formula & case & theory & remark & C_Q(⁶⁷Zn) [MHz] \\
\hline
amorphous InGaZnO$_{4}$ (a-InGaZnO$_{4}$) & Zn atom (bonded to 5 O; 2.81 Å from the defect) at an O vacancy holding one H (charge -1; as H on metal; the missing O was bonded to 3 In and 1 Zn; nearest metals Zn at 1.7 Å, In at 2.0 Å, In at 2.3 Å, In at 2.3 Å and Zn at 3.0 Å) & LAK on r2SCAN geometries & such values missed their lab check; a learned potential made the glass; it may ionize in a larger cell; metals trap two of the electrons, and in HSE06 such forms are almost never as stable as charge +1 & 25.6 \\